Computed values

trigonal Sn<sub>4</sub>HfSe<sub>10</sub> (P-3m1), ε<sub>biax</sub> = +1% in the (0001) plane, all other strains zero / r2SCAN+D3(BJ) / mean nearest-neighbour (NN) spacing: 2.712 angstrom / minimum distance from Hf to its nearest neighbors: 2.686 angstrom / maximum first-shell Hf–neighbour separation r<sub>max</sub>: 2.686 angstrom
Ni3P2 (P-4m2), +3% uniaxial strain along [100], other dimensions held / r²SCAN / mean nearest-neighbour (NN) spacing: 2.204 angstrom / minimum distance from P to its nearest neighbors: 2.200 angstrom / maximum first-shell P–neighbour separation r<sub>max</sub>: 2.399 angstrom